Computed values

Task: estimate the optB88-vdW//rev-vdW-DF2 result for the reaction CH3CH(CH3)OH* → CH3CH(CH2)OH* + H* on Ru(0001) precovered with 1.9 (Cp) per nm² (1.59 nm² cell) (remark: the same calculation in rev-vdW-DF2 missed its lab check on clean surfaces' barriers; the clean surface's cell may differ in width).
Answer: transition-state energy relative to that on the clean surface, both referenced to the gas phase 0.28 eV

Q: What does HSE06 give for N on Si's site near the interface of pseudomorphic Si0.75Ge0.25 on Si(001) (0.3 Å into the Si from interface 1, at a site bonded to 4 Si) (remark: one site in one model; shallow levels aren't counted)?
A: The stable charge state q at E_F = E_V (Si0.75Ge0.25) is 1 e and the lowest-energy charge state with the Fermi level at the Si0.75Ge0.25 CBM is -1 e.